First-principles data

Crystal, Case, Method, Remark, Result
Si vacancy near the interface of a SiO2 layer on 4H-SiC(1-100), "0.2 Å into the 4H-SiC from interface 2, at a site bonded to 3 C + 1 O", HISS, one site in one model; the defect moves or rebonds away from this site; the same calculation in HSE06 missed its lab check, effective U for charge state +1 0.84 eV
an Al vacancy near the interface of pseudomorphic Al0.25Ga0.75N on GaN(0001), "6.1 Å into the Al0.25Ga0.75N from interface 2, the N face, (000-1), of GaN against Al0.25Ga0.75N, at a site bonded to 4 N", r²SCAN, one site in one model; the same calculation in HSE06 missed its lab check, effective U for charge state -1 0.40 eV
interstitial H near the interface of Al2O3 on In0.5Ga0.5As(110), "0.1 Å into the In0.5Ga0.5As from interface 2, the lower (110) face of In0.5Ga0.5As against Al2O3, bonded to 1 As at charge +1, bonded to 1 Ga at charge -1", HISS, one site in one model; its depth differs with its charge; the same calculation in HSE06 missed its lab check, effective U for charge state 0 -1.06 eV
In-for-P substitution near the interface of Al2O3 with In-terminated InP(001), "1.1 Å into the InP from interface 2, the lower cation-terminated (001) face of InP against Al2O3, at a site bonded to 4 In", r²SCAN, one site in one model; includes a wider rearrangement of the stack; the same calculation in HSE06 missed its lab check, effective U for charge state +3 -0.31 eV; effective U for charge state +2 0.80 eV; effective U for charge state +1 -0.15 eV; effective U for charge state 0 0.49 eV; effective U for charge state -1 0.25 eV
interstitial O near the interface of monoclinic HfO2(001) on amorphous SiO2, "0.1 Å into the monoclinic HfO2 from interface 1, bonded to 1 O at charge +2, bonded to 2 Si at charge -2", HSE, one site in one model; includes a wider rearrangement of the stack; the defect moves or rebonds away from this site; not converged with the cell's size; its depth differs with its charge; this method missed its lab check, effective U for charge state +1 -1.35 eV; effective U for charge state 0 0.56 eV; effective U for charge state -1 0.10 eV
substitutional Cu on an Ga site near the amorphous Al2O3/amorphous InGaZnO4 interface, "0.5 Å into the amorphous InGaZnO4 from interface 2, at a site bonded to 5 O", TASK, one site in one model, effective U for charge state -1 1.44 eV
nitrogen on the oxygen site near the Al2SiO5/GaN(0001) interface, "0.8 Å into the amorphous Al2SiO5 from interface 1, the Ga face, (0001), of GaN against Al2SiO5, at a site bonded to 2 Al + 1 Ga", HSE, one site in one model; not converged with the cell's size; this method missed its lab check, effective U for charge state +2 1.95 eV; effective U for charge state +1 -0.95 eV; effective U for charge state 0 1.36 eV